{"formula": "Rh5MgAl4", "sg": "P4/mmm, No. 123", "xc": "PBEsol", "min. optical phonon freq. at Γ (imag. as negative) [cm-1]": 77.46}
{"formula": "Ni3Cd", "sg": "I4/mmm", "xc": "r2SCAN", "remark": "doubtful: it includes the strain energy of another functional's geometry", "formation energy [eV atom⁻¹]": 0.16}
{"formula": "Ca3SiO", "sg": "Imma, No. 74", "case": "+2% uniaxial deformation along [100]", "xc": "LDA", "total energy per atom referenced to zero strain [meV atom⁻¹]": 3.256, "uniaxial stress σ (positive in tension) [GPa]": 2.655}
{"formula": "As7PS12", "sg": "Pm", "case": "on the lattice of Sb7PS12", "xc": "GW (G0W0@PBEsol)", "theoretical band gap [eV]": 1.32}